{"formula": "tetragonal Cd", "sg": "I4/mmm", "case": "(0 0 1) surface plane, 13.0 Å thick", "xc": "DFT-LDA", "electronic DOS in a window of about ±0.2 eV centered on the Fermi energy [states/eV per atom]": 0.400}
{"formula": "Cs2MnNiI6", "sg": "P-3m1", "case": "neutral I vacancy, 30-atom cell", "xc": "DFT (PBE)", "theoretical largest gap near E_F [eV]": 0.523, "theoretical HOMO-LUMO energy gap ΔE_HL [eV]": 0.000}
{"formula": "TiSiC2", "sg": "P3m1", "case": "neutral C interstitial, under +2% of biaxial strain in the (0001) plane (on the ordered crystal's own axes), 32-atom cell", "xc": "PBE0", "theoretical largest gap near E_F [eV]": 1.960, "theoretical HOMO-LUMO energy gap ΔE_HL [eV]": 1.960}
{"formula": "rhombohedral Ti2CO", "sg": "R-3m", "case": "(11-20) surface plane, 9.0 Å thick", "xc": "PBEsol+U", "remark": "doubtful: it includes the strain energy of another functional's geometry", "surface energy σ [J/m^2]": 2.7}
{"formula": "monoclinic NiCu5", "sg": "C2/m", "xc": "DFT (PBEsol)", "electronic DOS in a window of about ±0.2 eV centered on the Fermi energy [states/eV per atom]": 0.419}
{"formula": "cubic CsRbMnF6", "sg": "F-43m", "case": "Ga_Mn, 1 of 4 replaced", "xc": "DFT (PBEsol)", "total spin magnetic moment of the cell [μ_B]": 8.001, "largest on-site spin moment [μ_B]": 2.431}
{"formula": "monoclinic Ge2SeTe", "sg": "P21/m", "case": "two-dimensional structure, layer number N = 1", "xc": "HSE06@PBE", "conduction band minimum below the vacuum level [eV]": 3.5}
{"formula": "monoclinic AlBP2", "sg": "C2/m", "case": "C_P (next to 1 Al, 2 B and 1 P), 1 of 24 replaced", "xc": "r2SCAN+rVV10", "ΔE_sub [eV]": 2.1}
{"formula": "2H-SnS2", "sg": "P-3m1", "xc": "DFT-LDA", "atomic volume [Å³ per atom]": 22}
{"formula": "monoclinic CdGeI4", "sg": "Pm", "case": "two-dimensional structure, 2-layer-thick film", "xc": "PBE+D3(BJ)", "nearest-neighbor distance averaged over all atoms [Å]": 3.003, "vertical height h between the lowest and highest atoms [Å]": 10.39, "average spacing between adjacent layers [Å]": 6.868}
{"formula": "SnPtSe3S", "case": "two-dimensional structure", "xc": "hybrid DFT (HSE06)", "remark": "doubtful", "ionization potential (IP) [eV]": 6.1}
{"formula": "orthorhombic HfTiO4", "sg": "Pmn21", "case": "(1 0 0) surface plane, 5.8 Å thick", "xc": "PBEsol+U", "ionization potential (IP) [eV]": 7.5}
{"formula": "InGaAs2", "sg": "P3m1", "case": "neutral As interstitial, 36-atom cell", "xc": "hybrid DFT (HSE06)", "theoretical HOMO-LUMO energy gap ΔE_HL [eV]": 0.161, "largest on-site spin moment [μ_B]": 0.137}
{"formula": "orthorhombic MnNiP", "sg": "Pnma", "case": "(0 1 0) surface plane, 5.2 Å thick", "xc": "DFT-LDA", "nearest-neighbor distance averaged over all atoms [Å]": 2.215, "vertical distance between the film's topmost and bottommost nuclei [Å]": 3.687, "separation of the closest pair of atoms [Å]": 2.180}
{"formula": "trigonal CSi3", "sg": "P3m1", "case": "(11-20) surface plane, 5.1 Å thick", "xc": "PET-OMAD-S (machine-learned potential)", "surface energy σ [J/m^2]": 1.0}
{"formula": "trigonal MgZnO2", "sg": "P3m1", "case": "(11-20) surface plane, 8.2 Å thick", "xc": "DFT (PBE)", "nearest-neighbor distance averaged over all atoms [Å]": 1.944, "vertical distance between the film's topmost and bottommost nuclei [Å]": 6.645, "separation of the closest pair of atoms [Å]": 1.886}
{"formula": "AgGaOS", "sg": "Pmm2", "xc": "vdW-DF-cx", "heat of formation [eV atom⁻¹]": -0.9}
{"formula": "rhombohedral Cs2O", "sg": "R-3m", "case": "(11-20) surface plane, 10.7 Å thick", "xc": "HSE06@PBE", "ionization potential (IP) [eV]": 3.2}
{"formula": "B4 MgSe", "xc": "DFT (r2SCAN)", "atomic volume [Å³ per atom]": 26}
{"formula": "tetragonal Cu2TlSe2", "sg": "I4/mmm", "xc": "PET-MAD-S 1.6 (machine-learned potential)", "atomic volume [Å³ per atom]": 21}
{"formula": "Ga2SeS", "sg": "P3m1", "case": "sheet, 2 layers", "xc": "hybrid DFT (HSE06)", "conduction band minimum below the vacuum level [eV]": 3.5}
{"formula": "rhombohedral Pb5S4Se", "sg": "R-3m", "case": "(11-20) surface plane, 6.4 Å thick", "xc": "DFT (PBE)", "remark": "doubtful: the gap is so narrow that the bands may be crossed or inverted", "theoretical lowest direct band-gap energy E_dir [eV]": 0.085}
{"formula": "trigonal Ge7Sn", "sg": "P3m1", "case": "Bi_Sn, 1 of 4 replaced", "xc": "DFT (PBEsol)", "remark": "doubtful", "ΔE_sub [eV]": 0.8}
{"formula": "tetragonal CuMnSb", "sg": "I-4m2", "case": "Cd_Sb, 1 of 8 replaced", "xc": "DFT (PBEsol)", "cell parameter a [Å]": 4.246, "unit-cell parameter c [Å]": 5.891, "mean dopant–neighbour distance over the 4 closest atoms [Å]": 2.605, "change in average atomic volume [%]": -0.688}